DFT results

barium ytterbium zinc oxide (Ba5Yb8Zn4O21) (I4/m); HSE06; theoretical smallest direct gap 4.25 eV
magnesium chromium titanium nitride (Mg2CrTiN4) (P2/m); r2SCAN; 3d orbital population per Cr atom (occupied states) 4.3; mean energy of the filled chromium 3d states measured from the Fermi level -2.70 eV; 3d orbital population per Ti atom (occupied states) 2.2; mean energy of the filled titanium 3d states measured from the Fermi level -3.62 eV; 2p orbital population per N atom (occupied states) 4.5; mean energy of the filled nitrogen 2p states measured from the Fermi level -3.22 eV
cesium thallium telluride (Cs3Tl2Te4) (C2/c); r²SCAN+rVV10; mean Bader charge on cesium atoms 0.78 e; mean Bader charge on thallium atoms 0.39 e; mean Bader charge on tellurium atoms -0.78 e
CrCsP2S7 (C2); r²SCAN+SOC; anisotropy constant K 0.0042 MJ/m³; magnetocrystalline anisotropy (MCA) 0.0075 meV per magnetic atom
Mg2FeF6 (P42/mnm); r²SCAN+U; magnetization 0.46 T
Y-Co-Cu compound Y4Co2Cu (Cm); r2SCAN; nearest-neighbour Co–Co distance 2.26 Å; d_NN(Co–Cu) 2.49 Å; d_NN(Y–Co) 2.69 Å; d_NN(Y–Cu) 2.85 Å
InAg2AsSe4 (P1); r²SCAN+rVV10; m*_DOS (electrons) 0.61 m_0; conduction-band effective DOS at 300 K 1.2e+19 cm^-3; energy offset of the second conduction band from the first 1.37 eV; effective hole mass 0.52 m_0; DOS effective mass m*_DOS (holes) 0.67 m_0; effective DOS N_v (T = 300 K) 1.4e+19 cm^-3
Ag5Ge2O6 (P-31m); r2SCAN; L* value 49; a* coordinate in CIELAB color space 3; color parameter b* -7; chroma (C*_ab) 7